Calculated properties

We ran PBEsol on HSE06 geometries on the (Sn_Si–Zn_Si) defect complex in silicon (charge -1, spin 1/2, about C3v symmetry, nucleus: Si with 1 Zn at 2.33 Å and 3 Si at 2.33 to 2.35 Å, 3.83 Å from the atom with the most spin, mean of 3 alike) and found that its N↑ − N↓ in the atom's Voronoi cell is 0.030 electrons.